Task: estimate the harmonic transition-state theory on RPBE//rev-vdW-DF2 result for CH3C* dissociation to CH2C* + H* at the (111) surface of rhodium.
Answer: log10(k1/s⁻¹), forward step, T = 200 °C 2.5, log10(k1/s⁻¹), forward step, T = 300 °C 4.3, log10(k1/s⁻¹), forward step, T = 400 °C 5.5 and log10 of the backward rate constant in site⁻¹ s⁻¹ at 300 °C and unit coverages 7.5

Task: estimate the harmonic transition-state theory on optB88-vdW//rev-vdW-DF2 result for CH3CH* dissociation into CH3* and CH* on Pt(111) (remark: the same calculation in rev-vdW-DF2 missed its lab check on barriers).
Answer: log10(k1/s⁻¹), forward step, T = 200 °C 0.2, log10(k1/s⁻¹), forward step, T = 300 °C 2.4, log10(k1/s⁻¹), forward step, T = 400 °C 4.0 and log10 of the backward rate constant in site⁻¹ s⁻¹ at 300 °C and unit coverages -1.8

Task: estimate the harmonic transition-state theory on rev-vdW-DF2 result for the reaction Ru(chd)(CO)3* + O* → Ru(cyclo[CH2CHCHCHCHCH])(CO)3* + OH* on Ru(0001) precovered with 5.0 O per nm² (1.59 nm² cell, chd: 1,3-cyclohexadiene) (remark: this method missed its lab check on clean surfaces' barriers; may be too fast, as any rise to the separated fragments isn't counted).
Answer: common logarithm of the rate constant of the forward reaction in s⁻¹ per site, at 200 °C and unit coverages 0.7, common logarithm of the rate constant of the forward reaction in s⁻¹ per site, at 300 °C and unit coverages 3.1 and common logarithm of the rate constant of the forward reaction in s⁻¹ per site, at 400 °C and unit coverages 4.8

Task: estimate the harmonic transition-state theory on rev-vdW-DF2 result for cleavage of iodine from surface-bound AlH(CH3)I, with AlH(CH3) and I both staying adsorbed, on Al3Ta(110) terminated by aluminum (remark: this method missed its lab check on barriers).
Answer: log10(k1/s⁻¹), forward step, T = 200 °C 8.4, log10(k1/s⁻¹), forward step, T = 300 °C 9.0, log10(k1/s⁻¹), forward step, T = 400 °C 9.5, log10 of the backward rate constant in site⁻¹ s⁻¹ at 300 °C and unit coverages 11.2 and log10 of the reaction probability per gas-surface collision at 300 °C 0.0

Q: What does harmonic transition-state theory on r²SCAN+rVV10//rev-vdW-DF2 give for the loss of one F atom from adsorbed AlFI3 to the Al/Rh-terminated RhAl(110) surface, leaving AlI3* and F* (remark: the same calculation in rev-vdW-DF2 missed its lab check on barriers; an adsorbate has partly split; only an estimate, as no saddle converged; further bonds break past the saddle)?
A: The log10(k1/s⁻¹), forward step, T = 200 °C is -1.4, the log10(k1/s⁻¹), forward step, T = 300 °C is 1.1 and the log10(k1/s⁻¹), forward step, T = 400 °C is 2.9.

Task: estimate the harmonic transition-state theory on RPBE//rev-vdW-DF2 result for Ti(CH3)Cl3* ⟶ Ti(CH2)Cl3* + H* at the Al-terminated (110) facet of γ-phase TiAl.
Answer: log10(k1/s⁻¹), forward step, T = 200 °C -0.9, log10(k1/s⁻¹), forward step, T = 300 °C 1.5, log10(k1/s⁻¹), forward step, T = 400 °C 3.3, log10 of the backward rate constant in site⁻¹ s⁻¹ at 300 °C and unit coverages 3.0 and log10 of the reaction probability per gas-surface collision at 300 °C -7.8

Q: What does harmonic transition-state theory on RPBE//rev-vdW-DF2 give for CCHCHCHC* dissociation into CHCHCHC* and C* on the Si-terminated Mo3Si(110) surface (remark: the barrier may be too low, as DFT didn't follow the whole path)?
A: The log10(k1/s⁻¹), forward step, T = 200 °C is -2.2, the log10(k1/s⁻¹), forward step, T = 300 °C is 0.5, the log10(k1/s⁻¹), forward step, T = 400 °C is 2.4 and the log10 of the backward rate constant in site⁻¹ s⁻¹ at 300 °C and unit coverages is 8.4.

Q: What does harmonic transition-state theory on r²SCAN+rVV10//rev-vdW-DF2 give for the surface step WOF4* + B* → WOF3* + BF* on the (110) face of tungsten (remark: the same calculation in rev-vdW-DF2 missed its lab check on barriers)?
A: The common logarithm of the rate constant of the forward reaction in s⁻¹ per site, at 200 °C and unit coverages is 4.2, the common logarithm of the rate constant of the forward reaction in s⁻¹ per site, at 300 °C and unit coverages is 5.8, the common logarithm of the rate constant of the forward reaction in s⁻¹ per site, at 400 °C and unit coverages is 7.0 and the log10 of the backward rate constant in site⁻¹ s⁻¹ at 300 °C and unit coverages is -4.1.

Q: What does harmonic transition-state theory on optB88-vdW//rev-vdW-DF2 give for CHCHCH* dissociation into C2H2* and CH* on Mo(110) (remark: the same calculation in rev-vdW-DF2 missed its lab check on barriers)?
A: The log10(k1/s⁻¹), forward step, T = 200 °C is 11.1, the log10(k1/s⁻¹), forward step, T = 300 °C is 11.5, the log10(k1/s⁻¹), forward step, T = 400 °C is 11.7 and the log10 of the backward rate constant in site⁻¹ s⁻¹ at 300 °C and unit coverages is 0.7.

Q: What does harmonic transition-state theory on optB88-vdW//rev-vdW-DF2 give for the reaction CH3NH* → CH2NH* + H* on Si-terminated ZrSi2(021) (axes c < a < b) (remark: the same calculation in rev-vdW-DF2 missed its lab check on barriers)?
A: The log10(k1/s⁻¹), forward step, T = 200 °C is -1.2, the log10(k1/s⁻¹), forward step, T = 300 °C is 1.3, the log10(k1/s⁻¹), forward step, T = 400 °C is 3.0 and the log10 of the backward rate constant in site⁻¹ s⁻¹ at 300 °C and unit coverages is 5.4.

Task: estimate the harmonic transition-state theory on rev-vdW-DF2 result for the reaction Ni(EtCp)* → Ni* + (EtCp)* on Ni(111) (remark: this method missed its lab check on barriers; the saddle has no imaginary mode on a rigid slab; DFT didn't follow the whole path).
Answer: log10(k1/s⁻¹), forward step, T = 200 °C 6.3, log10(k1/s⁻¹), forward step, T = 300 °C 7.4, log10(k1/s⁻¹), forward step, T = 400 °C 8.1 and log10 of the backward rate constant in site⁻¹ s⁻¹ at 300 °C and unit coverages 9.5

Task: estimate the harmonic transition-state theory on rev-vdW-DF2 result for CH3C(CH3)(O)NC(CH3)N* dissociation into CH3C(CH3)O* and CH3C(N)N* on Cu(111) (remark: this method missed its lab check on barriers).
Answer: log10(k1/s⁻¹), forward step, T = 200 °C 3.8, log10(k1/s⁻¹), forward step, T = 300 °C 5.5, log10(k1/s⁻¹), forward step, T = 400 °C 6.8 and log10 of the backward rate constant in site⁻¹ s⁻¹ at 300 °C and unit coverages 10.8

Task: estimate the harmonic transition-state theory on optB88-vdW//rev-vdW-DF2 result for the splitting of surface-bound Si2H6 into 2 surface-bound SiH3 fragments on silicon-terminated NiSi2(111) (remark: the same calculation in rev-vdW-DF2 missed its lab check on barriers; a lower path, on which other bonds change too, may exist).
Answer: log10(k1/s⁻¹), forward step, T = 200 °C 2.3, log10(k1/s⁻¹), forward step, T = 300 °C 4.0, log10(k1/s⁻¹), forward step, T = 400 °C 5.1, log10 of the backward rate constant in site⁻¹ s⁻¹ at 300 °C and unit coverages -4.8 and log10 of the reaction probability per gas-surface collision at 300 °C -7.6

Task: estimate the harmonic transition-state theory on rev-vdW-DF2 result for Mo(NH2)(OH)* rearrangement to Mo(H2O)(NH)* over Mo/N-terminated β-Mo2N(001) (remark: this method missed its lab check on barriers; the program warned about an electronic state).
Answer: log10(k1/s⁻¹), forward step, T = 200 °C -6.8, log10(k1/s⁻¹), forward step, T = 300 °C -3.2 and log10(k1/s⁻¹), forward step, T = 400 °C -0.7

Task: estimate the harmonic transition-state theory on RPBE//rev-vdW-DF2 result for the elementary step cyclo[CCCH2CH2CCH(O)CH2CH2]* → cyclo[CCCH2CH2CH(O)CCHCH2]* + H* on the Ir(211) surface.
Answer: log10(k1/s⁻¹), forward step, T = 200 °C 9.0, log10(k1/s⁻¹), forward step, T = 300 °C 9.8, log10(k1/s⁻¹), forward step, T = 400 °C 10.3 and log10 of the backward rate constant in site⁻¹ s⁻¹ at 300 °C and unit coverages 3.8

Q: What does harmonic transition-state theory on r²SCAN+rVV10//rev-vdW-DF2 give for the reaction Ta((CH3)3CNH)(NH2)* → Ta((CH3)3CNH)(NH)* + H* on N-terminated ε-TaN(10-11) (remark: the same calculation in rev-vdW-DF2 missed its lab check on barriers)?
A: The log10(k1/s⁻¹), forward step, T = 200 °C is 5.0, the log10(k1/s⁻¹), forward step, T = 300 °C is 6.6, the log10(k1/s⁻¹), forward step, T = 400 °C is 7.7 and the log10 of the backward rate constant in site⁻¹ s⁻¹ at 300 °C and unit coverages is -3.7.

Q: What does harmonic transition-state theory on r²SCAN+rVV10//rev-vdW-DF2 give for the loss of one H atom from adsorbed AlH2(CH2CHCH2) to the Al/Ir-terminated IrAl(110) surface, leaving AlH(CH2CHCH2)* and H* (remark: the same calculation in rev-vdW-DF2 missed its lab check on barriers; a bond is so stretched that an adsorbate may be little more than its pieces)?
A: The log10(k1/s⁻¹), forward step, T = 200 °C is 12.1, the log10(k1/s⁻¹), forward step, T = 300 °C is 12.3 and the log10(k1/s⁻¹), forward step, T = 400 °C is 12.4.

Q: What does harmonic transition-state theory on optB88-vdW//rev-vdW-DF2 give for the reaction Al(C2H5)3I* + TiI3* → Al(C2H5)2I* + Ti(C2H5)I3* on Al-terminated Al3Ti(110) (remark: the same calculation in rev-vdW-DF2 missed its lab check on barriers; the barrier may be too low, as DFT didn't follow the whole path)?
A: The common logarithm of the rate constant of the forward reaction in s⁻¹ per site, at 200 °C and unit coverages is 6.0, the common logarithm of the rate constant of the forward reaction in s⁻¹ per site, at 300 °C and unit coverages is 7.0, the common logarithm of the rate constant of the forward reaction in s⁻¹ per site, at 400 °C and unit coverages is 7.7 and the log10 of the backward rate constant in site⁻¹ s⁻¹ at 300 °C and unit coverages is 5.6.

Q: What does harmonic transition-state theory on optB88-vdW//rev-vdW-DF2 give for cleavage of fluorine from surface-bound SiClF2, with SiClF and F both staying adsorbed, on Mo5Si3(110) terminated by silicon (remark: the same calculation in rev-vdW-DF2 missed its lab check on barriers)?
A: The log10(k1/s⁻¹), forward step, T = 200 °C is 6.5, the log10(k1/s⁻¹), forward step, T = 300 °C is 7.6, the log10(k1/s⁻¹), forward step, T = 400 °C is 8.4 and the log10 of the backward rate constant in site⁻¹ s⁻¹ at 300 °C and unit coverages is 8.2.

Task: estimate the harmonic transition-state theory on rev-vdW-DF2 result for the reaction Ru(dmbd)* → Ru(CH3C(CH2)C(CH2)CH2)* + H* on Ru/Si-terminated CsCl-type RuSi(110) (dmbd: 2,3-dimethylbutadiene) (remark: this method missed its lab check on barriers; the barrier may be too low, as DFT didn't follow the whole path).
Answer: log10(k1/s⁻¹), forward step, T = 200 °C 3.1, log10(k1/s⁻¹), forward step, T = 300 °C 4.8, log10(k1/s⁻¹), forward step, T = 400 °C 6.0 and log10 of the backward rate constant in site⁻¹ s⁻¹ at 300 °C and unit coverages 8.1

Task: estimate the harmonic transition-state theory on r²SCAN+rVV10//rev-vdW-DF2 result for SiClI3* dissociation into SiI3* and Cl* on the Si-terminated C49-TiSi2(021) surface (a < c < b) (remark: the same calculation in rev-vdW-DF2 missed its lab check on barriers; the path may rise further; only an estimate, as no saddle converged; further bonds break past the saddle).
Answer: log10(k1/s⁻¹), forward step, T = 200 °C 9.6, log10(k1/s⁻¹), forward step, T = 300 °C 10.1, log10(k1/s⁻¹), forward step, T = 400 °C 10.4 and log10 of the reaction probability per gas-surface collision at 300 °C -2.6

Task: estimate the harmonic transition-state theory on RPBE//rev-vdW-DF2 result for the elementary step Si2H6* → 2SiH3* on NiSi(111) (Ni/Si-terminated) (remark: the reactant is unbound in this method, so this means little).
Answer: log10(k1/s⁻¹), forward step, T = 200 °C 6.6, log10(k1/s⁻¹), forward step, T = 300 °C 7.7 and log10(k1/s⁻¹), forward step, T = 400 °C 8.4

Task: estimate the harmonic transition-state theory on rev-vdW-DF2 result for the loss of one H atom from adsorbed CoH(PF3)4 to the Al/Co-terminated CoAl(110) surface, leaving Co(PF3)4* and H* (remark: this method missed its lab check on barriers).
Answer: log10(k1/s⁻¹), forward step, T = 200 °C 11.1, log10(k1/s⁻¹), forward step, T = 300 °C 11.5, log10(k1/s⁻¹), forward step, T = 400 °C 11.8, log10 of the backward rate constant in site⁻¹ s⁻¹ at 300 °C and unit coverages -2.6 and log10 of the reaction probability per gas-surface collision at 300 °C -1.9

Q: What does harmonic transition-state theory on RPBE//rev-vdW-DF2 give for the reaction RuO4* → RuO3* + O* on Al-terminated RuAl(100) precovered with 2.8 CH3 per nm² (A = 1.07 nm²) (remark: the surface itself rearranges; the barrier may be too high, as the path starts above the reactants' lowest state; may be too fast, as any rise to the separated fragments isn't counted)?
A: The log10(k1/s⁻¹), forward step, T = 200 °C is 4.1, the log10(k1/s⁻¹), forward step, T = 300 °C is 5.8 and the log10(k1/s⁻¹), forward step, T = 400 °C is 6.9.

Task: estimate the harmonic transition-state theory on optB88-vdW//rev-vdW-DF2 result for the reaction NbHCp2* → NbH(Cp)* + (Cp)* on Si-terminated NbSi2(10-12) (remark: the same calculation in rev-vdW-DF2 missed its lab check on barriers; the barrier may be far too high, as the path may not begin at the reactant's lowest pose; the saddle is mainly another motion than the bond's breaking).
Answer: log10(k1/s⁻¹), forward step, T = 200 °C 0.0, log10(k1/s⁻¹), forward step, T = 300 °C 2.4, log10(k1/s⁻¹), forward step, T = 400 °C 4.0 and log10 of the backward rate constant in site⁻¹ s⁻¹ at 300 °C and unit coverages -6.6

Q: What does harmonic transition-state theory on optB88-vdW//rev-vdW-DF2 give for the reaction AlI* + H* → Al* + HI* on Al/Sc-terminated Al3Sc(111) (remark: the same calculation in rev-vdW-DF2 missed its lab check on barriers; only an estimate, as no saddle converged)?
A: The common logarithm of the rate constant of the forward reaction in s⁻¹ per site, at 200 °C and unit coverages is -10.5, the common logarithm of the rate constant of the forward reaction in s⁻¹ per site, at 300 °C and unit coverages is -6.4, the common logarithm of the rate constant of the forward reaction in s⁻¹ per site, at 400 °C and unit coverages is -3.5 and the log10 of the backward rate constant in site⁻¹ s⁻¹ at 300 °C and unit coverages is 6.8.

Q: What does harmonic transition-state theory on r²SCAN+rVV10//rev-vdW-DF2 give for the reaction SiCH3* → CH3* + Si* on Si-terminated hexagonal MoSi2(10-11) (remark: the same calculation in rev-vdW-DF2 missed its lab check on barriers)?
A: The log10(k1/s⁻¹), forward step, T = 200 °C is -4.9, the log10(k1/s⁻¹), forward step, T = 300 °C is -1.9, the log10(k1/s⁻¹), forward step, T = 400 °C is 0.2 and the log10 of the backward rate constant in site⁻¹ s⁻¹ at 300 °C and unit coverages is -1.4.

Task: estimate the harmonic transition-state theory on rev-vdW-DF2 result for the dissociation of an adsorbed C6 chain into 2 adsorbed CCC fragments on the Si-terminated TaSi2(10-12) surface (chain-C6: a chain of bare carbon atoms) (remark: this method missed its lab check on barriers; the surface itself rearranges; a much lower path may exist).
Answer: log10(k1/s⁻¹), forward step, T = 200 °C -3.1, log10(k1/s⁻¹), forward step, T = 300 °C 0.0, log10(k1/s⁻¹), forward step, T = 400 °C 2.2 and log10 of the backward rate constant in site⁻¹ s⁻¹ at 300 °C and unit coverages -3.3

Task: estimate the harmonic transition-state theory on r²SCAN+rVV10//rev-vdW-DF2 result for the reaction CH3CH2CO* + O* → CH3CHCO* + OH* on Co(0001) (remark: the same calculation in rev-vdW-DF2 missed its lab check on barriers).
Answer: common logarithm of the rate constant of the forward reaction in s⁻¹ per site, at 200 °C and unit coverages 3.8, common logarithm of the rate constant of the forward reaction in s⁻¹ per site, at 300 °C and unit coverages 5.4, common logarithm of the rate constant of the forward reaction in s⁻¹ per site, at 400 °C and unit coverages 6.5 and log10 of the backward rate constant in site⁻¹ s⁻¹ at 300 °C and unit coverages 6.9

Task: estimate the harmonic transition-state theory on r²SCAN+rVV10//rev-vdW-DF2 result for SiICH3(ads) → SiCH3(ads) + I(ads) on Si-terminated PtSi(011) (axes b < a < c) (remark: the same calculation in rev-vdW-DF2 missed its lab check on barriers).
Answer: log10(k1/s⁻¹), forward step, T = 200 °C 9.9, log10(k1/s⁻¹), forward step, T = 300 °C 10.3, log10(k1/s⁻¹), forward step, T = 400 °C 10.6 and log10 of the backward rate constant in site⁻¹ s⁻¹ at 300 °C and unit coverages 6.7

Q: What does harmonic transition-state theory on optB88-vdW//rev-vdW-DF2 give for H atom transfer from adsorbed CHCHCHCHCHCH2CHC to the Al-terminated θ-CuAl2(001) surface, leaving CHCHCHCHCHCHCHC* (remark: the same calculation in rev-vdW-DF2 missed its lab check on barriers)?
A: The log10(k1/s⁻¹), forward step, T = 200 °C is 3.6, the log10(k1/s⁻¹), forward step, T = 300 °C is 5.4, the log10(k1/s⁻¹), forward step, T = 400 °C is 6.6 and the log10 of the backward rate constant in site⁻¹ s⁻¹ at 300 °C and unit coverages is 5.0.

Task: estimate the harmonic transition-state theory on optB88-vdW//rev-vdW-DF2 result for the reaction Ni(CO)4* → Ni(CO)3* + CO* on Al/Ni-terminated NiAl(110) precovered with 22.4 Ni per nm² (0.94 nm² cell) (remark: the same calculation in rev-vdW-DF2 missed its lab check on clean surfaces' barriers; the surface itself rearranges; an adsorbed state may be short-lived; it may split as it lands; may be too fast, as any rise to the separated fragments isn't counted).
Answer: log10(k1/s⁻¹), forward step, T = 200 °C 7.9, log10(k1/s⁻¹), forward step, T = 300 °C 8.7 and log10(k1/s⁻¹), forward step, T = 400 °C 9.3